According to DFT (r2SCAN), a Zn atom (neighbours O at 1.95, 1.99 and 2.07 Å; H at 1.62 Å; nearest metal Zn at 2.95 Å; 1.62 Å from the defect) at an O vacancy holding two H (charge 0; as two H on metals; the missing O was bonded to 2 In and 2 Zn; nearest metals Zn at 1.9 Å, In at 2.4 Å, Zn at 2.6 Å, In at 2.8 Å and Zn at 3.0 Å) in a-In-Zn-O (cation ratio In:Zn = 1:2) (remark: not checked against measurements; a learned potential made the glass; with the core hole its sign may differ) has a Zn 1s binding energy shift in the initial-state approximation, relative to the Zn mean in the pristine film of 0.49 eV and an initial-state Zn 1s core-level shift (CLS) from the same atom's binding energy in the pristine structure of 0.38 eV.
According to DFT (r2SCAN), a Zn atom (bonded to 4 O; 3.89 Å from the defect) at an O vacancy (charge +2; the missing O was bonded to 1 Ga and 2 Zn; nearest metals Zn at 2.1 Å, Zn at 2.1 Å, Ga at 2.5 Å, Zn at 2.9 Å and Zn at 3.3 Å) in a-Ga-Zn-O (cation ratio Ga:Zn = 1:2) (remark: not checked against measurements; a learned potential made the glass; includes a lasting rearrangement of the glass; without the cell's charged background, about 0.2 eV higher per unit of positive charge; with the core hole its sign may differ) has a Zn 1s binding energy shift in the initial-state approximation, relative to the Zn mean in the pristine film of 0.48 eV and an initial-state Zn 1s core-level shift (CLS) from the same atom's binding energy in the pristine structure of 0.77 eV.
According to DFT (r2SCAN), a Zn atom (bonded to 4 O; 2.46 Å from the defect) at interstitial H (charge -1; as a hydroxyl; nearest metals Zn at 2.5 Å, Zn at 2.5 Å, Zn at 2.8 Å, Zn at 2.9 Å and Ga at 3.0 Å) in amorphous Ga-Zn oxide (Ga:Zn = 1:5) (remark: not checked against measurements; a learned potential made the glass; metals trap two of the electrons, and in HSE06 such forms are almost never as stable as charge +1; includes a lasting rearrangement of the glass; without the cell's charged background, about 0.2 eV higher per unit of positive charge; with the core hole its sign may differ) has a Zn 1s binding energy shift in the initial-state approximation, relative to the Zn mean in the pristine film of 0.45 eV and an initial-state Zn 1s core-level shift (CLS) from the same atom's binding energy in the pristine structure of 0.40 eV.